First-principles data

Within HSE06, WPt2 [Immm] (remark: not checked against measurements) is found to have a ρλ along the a axis at constant λ of 5.38 ×10⁻¹⁶ Ω m², a resistivity–mean free path product for transport along b, constant-λ approximation of 10.7 ×10⁻¹⁶ Ω m², a product of bulk resistivity and electron mean free path for current along c, with constant mean free path of 24.4 ×10⁻¹⁶ Ω m² and a direction-averaged ρ₀λ product (constant mean free path approximation) of 9.37 ×10⁻¹⁶ Ω m².

An ordered monolayer of the thiol C6HF5S (R-SH → RS* + H*, R = pentafluorophenyl, H* on a surface anion) on bare (10-10) surface of GaN (4.06 molecules/nm², 2 per cell) was studied in rev-vdW-DF2, where its average number of bonds formed with the substrate equals 1.5 per molecule and its average adsorbate–substrate bond length d(S–Ga) equals 2.44 Å.

the reaction MoCp2Cl2* → MoCp2Cl* + Cl* on Mo(110) precovered with 9.1 NH per nm² (supercell area of 1.75 nm²) was studied in harmonic transition-state theory on rev-vdW-DF2 (remark: this method missed its lab check on clean surfaces' barriers; the layer has a lower arrangement that the search missed; the layer rearranges into a higher form than its reference, and a lower one may exist; any barrier to entering the layer is left out; may be too fast, as any rise to the separated fragments isn't counted), where its log10(reaction probability per collision from the gas) at 300 °C, site blocking by the layer ignored equals 0.0.

Ge-O bond breaking by HF(aq) in GeO2 modeled as a Ge(OH)3-OGe(OH)3 cluster (A-type (associative) path, +1 explicit H2O, 1 M etchant) was studied in r²SCAN-D4/SMD//B3LYP-D4 (remark: this method missed its lab check), where its Gibbs free energy barrier at 25 °C (largest rise from the reactants or any preceding minimum) equals 24.7 kJ mol⁻¹ and its log10 of the Eyring rate constant per bond (s⁻¹) at 25 °C and 1 M etchant equals 8.5.